crystal	space group	case	method	remark	result
TiSi2	Cmcm	0.2 at.% excess Ti	PBEsol + transition-state theory with r2SCAN vibrations	the same calculation in r2SCAN missed its lab check on diffusion in compounds; leaves out a mechanism that could be faster; a lower path may exist	diffusion activation energy Q in the b direction at 300 °C for net transport of entire formula units (not tracer diffusion) 6.03 eV; common logarithm of the b-axis net-transport diffusivity (not the tracer value) of whole formula units in cm²/s at 100 °C -77.4; common logarithm of the b-axis net-transport diffusivity (not the tracer value) of whole formula units in cm²/s at 300 °C -49.0; common logarithm of the b-axis net-transport diffusivity (not the tracer value) of whole formula units in cm²/s at 400 °C -41.1
Ni2Si (dinickel silicide)	Pnma	0.2 at% Ni above stoichiometry	RPBE + transition-state theory with r2SCAN vibrations	the same calculation in r2SCAN missed its lab check on diffusion in compounds; a lower path may exist	Ea(Df.u., ∥ a, 300 °C) for net transport of whole formula units, non-tracer 2.24 eV; log10 Da of whole formula units (Da in cm²/s, net transport along a, not tracer) at 100 °C -32.1; log10 Da of whole formula units (Da in cm²/s, net transport along a, not tracer) at 300 °C -21.6; log10 Da of whole formula units (Da in cm²/s, net transport along a, not tracer) at 400 °C -18.6
AuAl2 (purple plague)	Fm-3m	0.2 at% Al above stoichiometry	r2SCAN + transition-state theory with r2SCAN vibrations	this method missed its lab check on diffusion in compounds; a lower path may exist	local Arrhenius slope −kB ∂ln D/∂(1/T) at 300 °C for net-transport, non-tracer D of whole formula units 2.72 eV; log10 of the mass-transport (not tracer) diffusion coefficient of whole formula units in cm²/s at 100 °C -38.6; log10 of the mass-transport (not tracer) diffusion coefficient of whole formula units in cm²/s at 300 °C -25.7; log10 of the mass-transport (not tracer) diffusion coefficient of whole formula units in cm²/s at 400 °C -22.2; D0 for net transport of whole formula units (not tracer) 0.02 cm²/s; activation volume ΔV* of the net-transport diffusion coefficient of complete formula units (not a tracer coefficient) 0.56 atomic volumes
Pd2Si (palladium silicide)	P-62m	ideal stoichiometry	RPBE + transition-state theory with r2SCAN vibrations	the same calculation in r2SCAN missed its lab check on diffusion in compounds; the crystal distorts easily, so it may depend on the cell; a lower path may exist	Arrhenius activation energy of the c-axis mass-transport diffusion coefficient of complete formula units (not a tracer coefficient) at 300 °C 1.53 eV
WAl5	P6_322	ideal stoichiometry	RPBE + transition-state theory with r2SCAN vibrations	the same calculation in r2SCAN missed its lab check on diffusion in compounds; a lower path may exist	Arrhenius activation energy of the c-axis mass-transport diffusion coefficient of complete formula units (not a tracer coefficient) at 300 °C 4.83 eV; log10 Dc of whole formula units (Dc in cm²/s, net transport along c, not tracer) at 100 °C -63.5; log10 Dc of whole formula units (Dc in cm²/s, net transport along c, not tracer) at 300 °C -40.7; log10 Dc of whole formula units (Dc in cm²/s, net transport along c, not tracer) at 400 °C -34.4
CuAl2 (copper dialuminide)	I4/mcm	0.2 at% Al above stoichiometry	PBEsol + transition-state theory with r2SCAN vibrations	the same calculation in r2SCAN missed its lab check on diffusion in compounds; a lower path may exist	Arrhenius activation energy of the c-axis mass-transport diffusion coefficient of complete formula units (not a tracer coefficient) at 300 °C 1.20 eV; log10 Dc of whole formula units (Dc in cm²/s, net transport along c, not tracer) at 100 °C -20.9; log10 Dc of whole formula units (Dc in cm²/s, net transport along c, not tracer) at 300 °C -15.2; log10 Dc of whole formula units (Dc in cm²/s, net transport along c, not tracer) at 400 °C -13.7
Al3Os2	I4/mmm	ideal stoichiometry	r2SCAN + transition-state theory with r2SCAN vibrations	this method missed its lab check on diffusion in compounds; a lower path may exist; uses lower magnetic states in which it wasn't relaxed	Arrhenius activation energy of the c-axis mass-transport diffusion coefficient of complete formula units (not a tracer coefficient) at 300 °C 5.84 eV; log10 Dc of whole formula units (Dc in cm²/s, net transport along c, not tracer) at 100 °C -80.0; log10 Dc of whole formula units (Dc in cm²/s, net transport along c, not tracer) at 300 °C -52.4; log10 Dc of whole formula units (Dc in cm²/s, net transport along c, not tracer) at 400 °C -44.8; frequency factor D0 for net mass transport of complete formula units along [001], not tracer diffusion 0.1 cm²/s; activation volume of the effective mass-transport diffusion coefficient of complete formula units, non-tracer, ∥ c 1.12 atomic volumes
RuSi (ruthenium monosilicide)	Pm-3m	ideal stoichiometry	r2SCAN + transition-state theory with r2SCAN vibrations	this method missed its lab check on diffusion in compounds; a lower path may exist	local Arrhenius slope −kB ∂ln D/∂(1/T) at 300 °C for net-transport, non-tracer D of whole formula units 3.82 eV; log10 of the mass-transport (not tracer) diffusion coefficient of whole formula units in cm²/s at 100 °C -50.3; log10 of the mass-transport (not tracer) diffusion coefficient of whole formula units in cm²/s at 300 °C -32.3; log10 of the mass-transport (not tracer) diffusion coefficient of whole formula units in cm²/s at 400 °C -27.3; D0 for net transport of whole formula units (not tracer) 20 cm²/s; activation volume ΔV* of the net-transport diffusion coefficient of complete formula units (not a tracer coefficient) 1.31 atomic volumes
Pt2Si	I4/mmm	stoichiometric crystal	r2SCAN + transition-state theory with r2SCAN vibrations	this method missed its lab check on diffusion in compounds; a lower path may exist	Ea of the formula-unit net-transport diffusivity (not tracer) at 300 °C, ⊥ c 3.33 eV; log10 D of whole formula units (D in cm²/s, net transport, not tracer) at 100 °C, perpendicular to the c axis -46.6; log10 D of whole formula units (D in cm²/s, net transport, not tracer) at 300 °C, perpendicular to the c axis -30.9; log10 D of whole formula units (D in cm²/s, net transport, not tracer) at 400 °C, perpendicular to the c axis -26.6; D0,⟂c(formula unit), net transport, not tracer 0.02 cm²/s; basal-plane activation volume for net diffusive transport of whole formula units (not tracer diffusion) 0.97 atomic volumes
Mo3Si (trimolybdenum silicide)	Pm-3n	0.2 at% Mo above stoichiometry	r2SCAN + transition-state theory with r2SCAN vibrations	this method missed its lab check on diffusion in compounds; a lower path may exist	local Arrhenius slope −kB ∂ln D/∂(1/T) at 300 °C for net-transport, non-tracer D of whole formula units 5.61 eV; log10 of the mass-transport (not tracer) diffusion coefficient of whole formula units in cm²/s at 100 °C -78.1; log10 of the mass-transport (not tracer) diffusion coefficient of whole formula units in cm²/s at 300 °C -51.7; log10 of the mass-transport (not tracer) diffusion coefficient of whole formula units in cm²/s at 400 °C -44.3; D0 for net transport of whole formula units (not tracer) 0.004 cm²/s; activation volume ΔV* of the net-transport diffusion coefficient of complete formula units (not a tracer coefficient) 0.76 atomic volumes
Ru2Al3	I4/mmm	0.2 at.% excess Ru	PBEsol + transition-state theory with r2SCAN vibrations	the same calculation in r2SCAN missed its lab check on diffusion in compounds; uses lower magnetic states in which it wasn't relaxed; a lower path may exist	Ea of the formula-unit net-transport diffusivity (not tracer) at 300 °C, ⊥ c 2.31 eV; log10 D of whole formula units (D in cm²/s, net transport, not tracer) at 100 °C, perpendicular to the c axis -34.2; log10 D of whole formula units (D in cm²/s, net transport, not tracer) at 300 °C, perpendicular to the c axis -23.3; log10 D of whole formula units (D in cm²/s, net transport, not tracer) at 400 °C, perpendicular to the c axis -20.2
ZrSi	Cmcm	stoichiometric crystal	PBEsol + transition-state theory with r2SCAN vibrations	the same calculation in r2SCAN missed its lab check on diffusion in compounds; a lower path may exist	diffusion activation energy Q in the b direction at 300 °C for net transport of entire formula units (not tracer diffusion) 7.20 eV; common logarithm of the b-axis net-transport diffusivity (not the tracer value) of whole formula units in cm²/s at 100 °C -95.4; common logarithm of the b-axis net-transport diffusivity (not the tracer value) of whole formula units in cm²/s at 300 °C -61.5; common logarithm of the b-axis net-transport diffusivity (not the tracer value) of whole formula units in cm²/s at 400 °C -52.1
RhSi	Pnma	stoichiometric crystal	PBEsol + transition-state theory with r2SCAN vibrations	the same calculation in r2SCAN missed its lab check on diffusion in compounds; a lower path may exist	diffusion activation energy Q in the b direction at 300 °C for net transport of entire formula units (not tracer diffusion) 4.03 eV; common logarithm of the b-axis net-transport diffusivity (not the tracer value) of whole formula units in cm²/s at 100 °C -53.8; common logarithm of the b-axis net-transport diffusivity (not the tracer value) of whole formula units in cm²/s at 300 °C -34.8; common logarithm of the b-axis net-transport diffusivity (not the tracer value) of whole formula units in cm²/s at 400 °C -29.5
YSi	Cmcm	0.2 at.% excess Y	RPBE + transition-state theory with r2SCAN vibrations	the same calculation in r2SCAN missed its lab check on diffusion in compounds; a lower path may exist	diffusion activation energy Q in the b direction at 300 °C for net transport of entire formula units (not tracer diffusion) 4.26 eV; common logarithm of the b-axis net-transport diffusivity (not the tracer value) of whole formula units in cm²/s at 100 °C -58.0; common logarithm of the b-axis net-transport diffusivity (not the tracer value) of whole formula units in cm²/s at 300 °C -37.9; common logarithm of the b-axis net-transport diffusivity (not the tracer value) of whole formula units in cm²/s at 400 °C -32.3
Hf2Si (dihafnium silicide)	I4/mcm	0.2 at% Hf above stoichiometry	r2SCAN + transition-state theory with r2SCAN vibrations	this method missed its lab check on diffusion in compounds; a lower path may exist	Ea of the formula-unit net-transport diffusivity (not tracer) at 300 °C, ⊥ c 6.73 eV; log10 D of whole formula units (D in cm²/s, net transport, not tracer) at 100 °C, perpendicular to the c axis -91.0; log10 D of whole formula units (D in cm²/s, net transport, not tracer) at 300 °C, perpendicular to the c axis -59.3; log10 D of whole formula units (D in cm²/s, net transport, not tracer) at 400 °C, perpendicular to the c axis -50.5; D0,⟂c(formula unit), net transport, not tracer 0.9 cm²/s; basal-plane activation volume for net diffusive transport of whole formula units (not tracer diffusion) 0.71 atomic volumes
OsSi (osmium monosilicide)	Pm-3m	0.2 at% Os above stoichiometry	r2SCAN + transition-state theory with r2SCAN vibrations	this method missed its lab check on diffusion in compounds; a lower path may exist; uses lower magnetic states in which it wasn't relaxed	local Arrhenius slope −kB ∂ln D/∂(1/T) at 300 °C for net-transport, non-tracer D of whole formula units 4.62 eV; log10 of the mass-transport (not tracer) diffusion coefficient of whole formula units in cm²/s at 100 °C -62.5; log10 of the mass-transport (not tracer) diffusion coefficient of whole formula units in cm²/s at 300 °C -41.7; log10 of the mass-transport (not tracer) diffusion coefficient of whole formula units in cm²/s at 400 °C -35.7; D0 for net transport of whole formula units (not tracer) 0.08 cm²/s; activation volume ΔV* of the net-transport diffusion coefficient of complete formula units (not a tracer coefficient) 1.01 atomic volumes
AuAl	P21/m	0.2 at.% excess Au, cell with β = 92°	RPBE + transition-state theory with r2SCAN vibrations	the same calculation in r2SCAN missed its lab check on diffusion in compounds; a lower path may exist	diffusion activation energy Q in the b direction at 300 °C for net transport of entire formula units (not tracer diffusion) 0.56 eV; common logarithm of the b-axis net-transport diffusivity (not the tracer value) of whole formula units in cm²/s at 100 °C -14.4; common logarithm of the b-axis net-transport diffusivity (not the tracer value) of whole formula units in cm²/s at 300 °C -11.4; common logarithm of the b-axis net-transport diffusivity (not the tracer value) of whole formula units in cm²/s at 400 °C -10.7
Mo3Al8	C2/m	exact stoichiometry, axes chosen so that β = 101°	RPBE + transition-state theory with r2SCAN vibrations	the same calculation in r2SCAN missed its lab check on diffusion in compounds; a lower path may exist	diffusion activation energy Q in the b direction at 300 °C for net transport of entire formula units (not tracer diffusion) 4.08 eV; common logarithm of the b-axis net-transport diffusivity (not the tracer value) of whole formula units in cm²/s at 100 °C -55.8; common logarithm of the b-axis net-transport diffusivity (not the tracer value) of whole formula units in cm²/s at 300 °C -36.6; common logarithm of the b-axis net-transport diffusivity (not the tracer value) of whole formula units in cm²/s at 400 °C -31.3
Al3Zr	I4/mmm	0.2 at.% excess Al, D023 structure	r2SCAN + transition-state theory with r2SCAN vibrations	this method missed its lab check on diffusion in compounds; a lower path may exist	Ea of the formula-unit net-transport diffusivity (not tracer) at 300 °C, ⊥ c 3.60 eV; log10 D of whole formula units (D in cm²/s, net transport, not tracer) at 100 °C, perpendicular to the c axis -50.3; log10 D of whole formula units (D in cm²/s, net transport, not tracer) at 300 °C, perpendicular to the c axis -33.7; log10 D of whole formula units (D in cm²/s, net transport, not tracer) at 400 °C, perpendicular to the c axis -29.0; D0,⟂c(formula unit), net transport, not tracer 0.008 cm²/s; basal-plane activation volume for net diffusive transport of whole formula units (not tracer diffusion) 0.73 atomic volumes
LuAl3	Pm-3m	0.2 at% Lu above stoichiometry	r2SCAN + transition-state theory with r2SCAN vibrations	this method missed its lab check on diffusion in compounds; a lower path may exist	local Arrhenius slope −kB ∂ln D/∂(1/T) at 300 °C for net-transport, non-tracer D of whole formula units 1.72 eV; log10 of the mass-transport (not tracer) diffusion coefficient of whole formula units in cm²/s at 100 °C -26.6; log10 of the mass-transport (not tracer) diffusion coefficient of whole formula units in cm²/s at 300 °C -18.5; log10 of the mass-transport (not tracer) diffusion coefficient of whole formula units in cm²/s at 400 °C -16.3; D0 for net transport of whole formula units (not tracer) 0.0004 cm²/s; activation volume ΔV* of the net-transport diffusion coefficient of complete formula units (not a tracer coefficient) 0.99 atomic volumes
Pd2Al3	P-3m1	stoichiometric crystal	RPBE + transition-state theory with r2SCAN vibrations	the same calculation in r2SCAN missed its lab check on diffusion in compounds; a lower path may exist	Arrhenius activation energy of the c-axis mass-transport diffusion coefficient of complete formula units (not a tracer coefficient) at 300 °C 3.02 eV; log10 Dc of whole formula units (Dc in cm²/s, net transport along c, not tracer) at 100 °C -40.2; log10 Dc of whole formula units (Dc in cm²/s, net transport along c, not tracer) at 300 °C -26.0; log10 Dc of whole formula units (Dc in cm²/s, net transport along c, not tracer) at 400 °C -22.0
Ta2Si (ditantalum silicide)	I4/mcm	0.2 at% Ta above stoichiometry	PBEsol + transition-state theory with r2SCAN vibrations	the same calculation in r2SCAN missed its lab check on diffusion in compounds; a lower path may exist	Arrhenius activation energy of the c-axis mass-transport diffusion coefficient of complete formula units (not a tracer coefficient) at 300 °C 2.32 eV; log10 Dc of whole formula units (Dc in cm²/s, net transport along c, not tracer) at 100 °C -34.9; log10 Dc of whole formula units (Dc in cm²/s, net transport along c, not tracer) at 300 °C -23.9; log10 Dc of whole formula units (Dc in cm²/s, net transport along c, not tracer) at 400 °C -20.9
AlZr	Cmcm	0.2 at% Zr above stoichiometry	r2SCAN + transition-state theory with r2SCAN vibrations	this method missed its lab check on diffusion in compounds; a lower path may exist	Ea(Df.u., ∥ a, 300 °C) for net transport of whole formula units, non-tracer 3.78 eV; log10 Da of whole formula units (Da in cm²/s, net transport along a, not tracer) at 100 °C -51.6; log10 Da of whole formula units (Da in cm²/s, net transport along a, not tracer) at 300 °C -34.0; log10 Da of whole formula units (Da in cm²/s, net transport along a, not tracer) at 400 °C -29.0; frequency factor D0 for net diffusion of complete formula units along [100], not tracer diffusion 0.2 cm²/s; a-axis formula-unit diffusion activation volume for net mass transport, not tracer diffusion 0.40 atomic volumes
CaSi2 (calcium disilicide)	R-3m	ideal stoichiometry	PBEsol + transition-state theory with r2SCAN vibrations	the same calculation in r2SCAN missed its lab check on diffusion in compounds; a lower path may exist	Ea of the formula-unit net-transport diffusivity (not tracer) at 300 °C, ⊥ c 2.18 eV; log10 D of whole formula units (D in cm²/s, net transport, not tracer) at 100 °C, perpendicular to the c axis -29.8; log10 D of whole formula units (D in cm²/s, net transport, not tracer) at 300 °C, perpendicular to the c axis -19.5; log10 D of whole formula units (D in cm²/s, net transport, not tracer) at 400 °C, perpendicular to the c axis -16.6